Computed values

Formula	Case	Functional	Remark	Thermochemical threshold energy at 0 K [eV]
F-loss channel forming SiHBrI⁻ in DEA to gaseous SiHFBrI	-	CCSD(T)//ωB97X-D3(BJ)	not checked against measurements	3.74
gas-phase dissociative electron attachment e⁻ + Ta(NtBu)Cl3 → TaCl3 + NtBu⁻	-	r2SCAN-D4//ωB97X-D3(BJ)	not checked against measurements; a ground state's spin is unsure	5.85
the gas-phase dissociative ionization e⁻ + ZnEt2(NCMe) → ZnEt2⁺ + MeCN + 2 e⁻	NCMe: acetonitrile	PBE0-D3(BJ)//ωB97X-D3(BJ)	not checked against measurements	8.12
gas-phase dissociative ionization e⁻ + Mo(cod)(CO)2 → Mo(cod)(CO)⁺ + CO + 2 e⁻	cod: 1,5-cyclooctadiene	PBE0-D3(BJ)//ωB97X-D3(BJ)	not checked against measurements	7.83
the gas-phase dissociative electron attachment e⁻ + Cu(acac)(C2H4) → Cu(C2H4) + acac⁻	acac: acetylacetonato	ωB97M-V//ωB97X-D3(BJ)	not checked against measurements	1.97
the gas-phase dissociative ionization e⁻ + C6F14 → CF3CF2CFCF2CF2CF3⁺ (rearranged) + F + 2 e⁻	parent molecule: perfluorohexane	PBE0-D3(BJ)//ωB97X-D3(BJ)	-	13.97
gas-phase electron-impact dissociative ionization e + SiClI3 → SiI3⁺ + Cl + 2e	-	r2SCAN-D4//ωB97X-D3(BJ)	not checked against measurements	11.45
gas-phase ion-pair formation e⁻ + Ge(OH)(OtBu) → Ge(OtBu)⁺ + OH⁻ + e⁻	-	PBE0-D3(BJ)//ωB97X-D3(BJ)	not checked against measurements	9.00
gas-phase dissociative ionization e⁻ + InMe2(NMe2) → InMe2 + NMe2⁺ + 2 e⁻	-	r2SCAN-D4//ωB97X-D3(BJ)	not checked against measurements; a ground state's spin is unsure; the ion is taken intact, though it has a lower isomer	11.04
gas-phase dissociative ionization e⁻ + Rh(CO)(PMe3) → Rh(CO) + PMe3⁺ + 2 e⁻	-	ωB97M-V//ωB97X-D3(BJ)	not checked against measurements	9.50
the gas-phase dissociative electron attachment e⁻ + AlMe(OH) → AlMe + OH⁻	-	CCSD(T)//ωB97X-D3(BJ)	not checked against measurements	2.17
gas-phase dissociative ionization e⁻ + PdCp(allyl) → PdCp + allyl⁺ + 2 e⁻	-	PBE0-D3(BJ)//ωB97X-D3(BJ)	not checked against measurements; a structure keeps a stray imaginary mode	11.11
the gas-phase dissociative electron attachment e⁻ + Co(SiH3)(CO)3 → Co(CO)3⁻ + SiH3	-	r2SCAN-D4//ωB97X-D3(BJ)	not checked against measurements; the double hybrid and the other functionals disagree	0.20
gas-phase dissociative ionization e⁻ + AlMe(acac) → Al(acac) + CH3⁺ + 2 e⁻	acac: acetylacetonato	B2GP-PLYP-D3(BJ)//ωB97X-D3(BJ)	not checked against measurements	11.67
Ru(CO)3 + I⁻ channel of DEA to gaseous RuI(CO)3	-	ωB97M-V//ωB97X-D3(BJ)	not checked against measurements	-0.35
VH2 + O⁻ channel of DEA to gaseous V(O)H2	-	PBE0-D3(BJ)//ωB97X-D3(BJ)	not checked against measurements	4.65
gas-phase dissociative electron attachment e⁻ + CH2NMe2 → NMe2⁻ + CH2	parent molecule: dimethylaminomethyl radical	PBE0-D3(BJ)//ωB97X-D3(BJ)	not checked against measurements	3.67
gas-phase dissociative electron attachment e⁻ + SnMe3(NMe2) → SnMe2(NMe2) + CH3⁻	-	B2GP-PLYP-D3(BJ)//ωB97X-D3(BJ)	not checked against measurements	2.79
appearance of O⁺ from gaseous AsOI under electron impact (co-products: AsI + 2 e⁻)	-	PBE0-D3(BJ)//ωB97X-D3(BJ)	not checked against measurements	18.63
appearance of S⁺ from gaseous CoS2 under electron impact (co-products: CoS + 2 e⁻)	-	ωB97M-V//ωB97X-D3(BJ)	not checked against measurements; a ground state's spin is unsure	12.95
the gas-phase ion-pair formation e⁻ + SiMe2(NEt2) → SiMe(NEt2)⁺ + CH3⁻ + e⁻	-	B2GP-PLYP-D3(BJ)//ωB97X-D3(BJ)	not checked against measurements	9.35
gas-phase dissociative ionization e⁻ + W(vinyl)F5 → W(vinyl)F4⁺ + F + 2 e⁻	-	B2GP-PLYP-D3(BJ)//ωB97X-D3(BJ)	not checked against measurements	12.38
gas-phase dissociative ionization e⁻ + AlHEt → AlEt⁺ + H + 2 e⁻	-	r2SCAN-D4//ωB97X-D3(BJ)	not checked against measurements	9.50
process e⁻ + GeH(OH) → GeH + OH⁻ (dissociative attachment, gas phase)	-	CCSD(T)//ωB97X-D3(BJ)	not checked against measurements	2.52